{"compound": "MgZnHf2O6", "space_group": "R3", "system": "neutral Hf vacancy (site 1 of 2), 40-atom cell, from the pure elements", "method": "GGA-PBE", "formation energy [eV]": 16.38}
{"compound": "TiO2-II", "space_group": "Pbcn", "system": "neutral He interstitial, 24-atom cell, O-rich", "method": "r²SCAN", "formation energy [eV]": 1.82}
{"compound": "Al2GaScP4", "space_group": "P4/mmm, tetragonal", "system": "neutral vacant P site (Va_P) (next to 4 Al, 1 Ga and 1 Sc), 32-atom supercell at +3% equibiaxial strain parallel to (001), pure elements as reservoirs", "method": "r²SCAN", "formation energy [eV]": 1.07}
{"compound": "PbCa6Sr", "space_group": "P4/mmm, tetragonal", "system": "neutral Pb self-interstitial (Pb_i), relative to the pure elements, supercell of 32 atoms", "method": "GGA-PBEsol", "formation energy [eV]": -0.86}
{"compound": "trigonal Te", "space_group": "P3121", "system": "neutral Te vacancy, 27-atom cell, from the pure elements", "method": "RPBE", "remark": "doubtful: it includes the strain energy of another functional's geometry", "formation energy [eV]": 0.43, "observed": "Te (P3121): vacancy formation energy = 0.8 eV (single crystal, approximate, from quenched-in acceptor concentration attributed to vacancies, quenching)"}
{"compound": "ordered W0.5Mo0.5Se0.5Te1.5", "space_group": "P3m1, trigonal", "system": "neutral antisite Mo on the Te sublattice (Mo_Te) (site 2 of 3), relative to the pure elements, supercell of 24 atoms", "method": "rev-vdW-DF2", "formation energy [eV]": 3.73}
{"compound": "TiNi5", "space_group": "F-43m", "system": "neutral Ni-on-Ti antisite, 24-atom cell, Ni-rich", "method": "r²SCAN", "formation energy [eV]": 2.04}
{"compound": "ordered Ge0.5Si0.5O2", "space_group": "C2221, orthorhombic", "system": "neutral vacant Si site (Va_Si), relative to the pure elements, supercell of 24 atoms", "method": "SevenNet-l3i5 (machine-learned potential)", "formation energy [eV]": 14.77}
{"compound": "Mg5CdO6", "space_group": "C2/m", "system": "neutral O vacancy (next to 2 Cd and 4 Mg), 24-atom cell, from the pure elements", "method": "GGA-PBEsol", "formation energy [eV]": 4.57}
{"compound": "GeSi5", "space_group": "I-4m2, tetragonal", "system": "neutral interstitial Cu atom (Cu_i), 30-atom cell, Ge-rich growth conditions", "method": "GGA-PBE", "remark": "doubtful: it includes the strain energy of another functional's geometry", "formation energy [eV]": 1.76}
{"compound": "Ta2WMoN4", "space_group": "P-6m2", "system": "neutral Ta-on-W antisite, 32-atom cell, from the pure elements", "method": "GGA-PBE", "formation energy [eV]": -1.99}
{"compound": "Al2AsBi", "space_group": "P3m1, trigonal", "system": "neutral vacant Al site (Va_Al) (next to 1 As and 3 Bi), relative to the pure elements, supercell of 36 atoms", "method": "PBE+D3(BJ)", "remark": "doubtful: it includes the strain energy of another functional's geometry", "formation energy [eV]": 1.04}
{"compound": "LiMgAs", "space_group": "F-43m", "system": "neutral Mg-on-Li antisite, 48-atom cell, from the pure elements", "method": "r²SCAN", "formation energy [eV]": 1.65}
{"compound": "TiSrO3", "space_group": "Amm2, orthorhombic", "system": "neutral vacant O site (Va_O) (site 1 of 2), relative to the pure elements, supercell of 40 atoms", "method": "rev-vdW-DF2", "remark": "doubtful: it includes the strain energy of another functional's geometry", "formation energy [eV]": 5.59}
{"compound": "Cs2HgGeCl6", "space_group": "Amm2", "system": "neutral Cs interstitial, 30-atom cell, from the pure elements", "method": "GGA-PBEsol", "formation energy [eV]": -0.94}
{"compound": "Cd8Se7Te", "space_group": "P1", "system": "neutral Cd vacancy (site 7 of 8), 32-atom cell, from the pure elements", "method": "GGA-PBEsol", "remark": "doubtful: it includes the strain energy of another functional's geometry", "formation energy [eV]": 3.53}
{"compound": "ordered Be5Hf0.5Zr0.5", "space_group": "P6/mmm, hexagonal", "system": "neutral antisite Hf on the Be sublattice (Hf_Be) (site 2 of 3), relative to the pure elements, supercell of 36 atoms", "method": "PET-OMAD-S (machine-learned potential)", "formation energy [eV]": 3.98}
{"compound": "ordered Ga0.5Al0.5Sb", "space_group": "R3m, rhombohedral", "system": "neutral antisite Al on the Ga sublattice (Al_Ga), relative to the pure elements, supercell of 28 atoms", "method": "r²SCAN", "remark": "doubtful: it includes the strain energy of another functional's geometry", "formation energy [eV]": -0.10}
{"compound": "MgAgY", "space_group": "P31m, trigonal", "system": "neutral vacant Mg site (Va_Mg) (9-fold site), relative to the pure elements, supercell of 27 atoms", "method": "r²SCAN+D3(BJ)-ATM", "remark": "doubtful: it includes the strain energy of another functional's geometry", "formation energy [eV]": 0.71}
{"compound": "Al5Ti2", "space_group": "R-3m, rhombohedral", "system": "neutral vacant Al site (Va_Al) (site 3 of 3), 28-atom cell, Ti-rich growth conditions", "method": "MACE-MPA-0 (machine-learned potential)", "formation energy [eV]": 0.61}
{"compound": "Cd6SSe2Te3", "space_group": "P3m1", "system": "neutral Se-on-Te antisite (site 3 of 3), 36-atom cell, from the pure elements", "method": "GGA-PBEsol", "formation energy [eV]": -0.44}
{"compound": "SnZrBa2O6", "space_group": "P4/mmm, tetragonal", "system": "neutral Zr self-interstitial (Zr_i), relative to the pure elements, supercell of 30 atoms", "method": "SevenNet-0 (machine-learned potential)", "remark": "doubtful", "formation energy [eV]": 3.55}
{"compound": "NiFeB2", "space_group": "I-4m2, tetragonal", "system": "neutral vacant Fe site (Va_Fe), relative to the pure elements, supercell of 32 atoms", "method": "r²SCAN", "remark": "doubtful: it includes the strain energy of another functional's geometry", "formation energy [eV]": 1.52}
{"compound": "SnSi4C3Ge2", "space_group": "Cm, monoclinic", "system": "neutral vacant Si site (Va_Si) (site 3 of 4), relative to the pure elements, supercell of 30 atoms", "method": "PET-OMAD-S (machine-learned potential)", "formation energy [eV]": 5.27}